First-principles data

CsCl-type MoAl
functional: HSEsol
remark: without LO-TO splitting
top optical phonon: 337 cm-1

BNbO4 (F-43m), -1% biaxial strain in the (001) plane
functional: DFT (PBEsol)
computed smallest direct gap: 4.704 eV

powellite (CaMoO4), +1% biaxial strain in the (110) plane
functional: HSE06 hybrid DFT
lowest optical phonon at the zone centre (negative if imaginary): 112.4 cm⁻¹

ZrCo2P2 (zirconium cobalt phosphide) (No. 164)
functional: r2SCAN meta-GGA
lattice constant a: 3.645 Å
lattice constant c: 6.044 Å
density: 6.471 g/cm³
mean distance to the nearest neighbour: 2.274 Å

Hg3BiClI2 (No. 6)
functional: r2SCAN+D4+SOC
energy of formation: -0.40 eV/atom

BaCdSn (P63/mmc)
functional: DFT-LDA
remark: doubtful: it includes the strain energy of another functional's geometry
energy of formation: -0.56 eV/atom

Ga3Al3P4As2 (No. 25)
functional: DFT (PBEsol)
hole mass (harmonic mean over directions): 0.242 m_e
shear modulus (Hill average): 46.41 GPa
Young's modulus (Hill average): 116.8 GPa
Poisson's ratio (Hill average): 0.259
Vickers hardness (empirical estimate): 7.009 GPa

MgCoMn3O8 (magnesium cobalt manganese oxide) (No. 186)
functional: DFT (PBEsol)
remark: not the ground state
transverse speed of sound in a polycrystal: 3.875 km/s
elastic Debye temperature: 599.0 K

FrCsAgInCl6 (No. 216)
functional: r2SCAN meta-GGA
mean electronic relative permittivity: 3.407
long-wavelength refractive index (mean over directions): 1.846
birefringence (extraordinary less ordinary index): 0.000

CdThF6 (cadmium thorium fluoride) (No. 225)
functional: PET-MAD-S 1.6 (machine-learned potential)
shear modulus (Hill average): 18.82 GPa
Young's modulus (Hill average): 51.76 GPa
elastic constant C11: 159.8 GPa
elastic constant C12: 23.87 GPa
elastic constant C44: 4.77 GPa
Poisson's ratio (Hill average): 0.375

Sc-Ag-Cd compound ScAgCd2 (No. 225)
functional: r2SCAN-L
energy of formation: -0.16 eV/atom

Sr2Mg2SiGe (P4mm), -1.5% uniaxial strain along [110]
functional: HSE06 hybrid DFT
remark: without LO-TO splitting
top optical phonon: 302 cm-1

L12 TiPd3, +1.5% biaxial strain in the (111) plane, other dimensions held
functional: DFT (PBEsol)
remark: without LO-TO splitting
top optical phonon: 209 cm-1

Fe2GaB2 (iron gallium boride) (No. 10)
functional: HSE06 hybrid DFT
density of states within about 0.4 eV of the Fermi level: 0.194 states/eV per atom
spin polarisation near the Fermi level: -39.76 %
largest spin moment on one atom: 1.909 μB

ordered In0.25Ga0.5Al0.25P (No. 82)
functional: HSE06 hybrid DFT
computed band gap: 2.35 eV

Ag2HgBr2I2 (No. 1)
functional: WC
computed band gap: 1.24 eV

MnFe2ZnN (P4/mmm), -1% biaxial strain in the (110) plane
functional: DFT-LDA
density of states within about 0.2 eV of the Fermi level: 0.991 states/eV per atom
spin polarisation near the Fermi level: -11.40 %
largest spin moment on one atom: 2.201 μB

Sb2Se2Te (No. 166), -1% uniaxial strain along [11-20]
functional: DFT-LDA
lowest optical phonon at the zone centre (negative if imaginary): 59.97 cm⁻¹

Zr-Cd-Ga compound ZrCdGa2 (No. 123)
functional: r2SCAN+SOC
energy of formation: -0.42 eV/atom

Sr3Mg2Cu2As4 (strontium magnesium copper arsenide) (No. 164)
functional: DFT (PBEsol)
remark: without LO-TO splitting
top optical phonon: 289 cm-1

HfSnSe2Te2 (No. 164), -3.6% uniaxial strain along [0001]
functional: r2SCAN+D3(BJ)
lattice constant a: 3.909 Å
lattice constant c: 12.51 Å
density: 7.126 g/cm³
mean distance to the nearest neighbour: 2.799 Å
shortest distance from Hf to its first shell of neighbours: 2.865 Å
longest distance from Hf to its first shell of neighbours: 2.865 Å

Ba2Bi2O5 (P21/c)
functional: HSE06 hybrid DFT
energy of formation: -1.90 eV/atom

ordered Sc0.5Al0.5YN2 (No. 10)
functional: DFT (PBEsol)
volume: 12.1 Å³/atom

TaW2N3 (R32)
functional: HSE06 hybrid DFT
computed band gap: 0.00 eV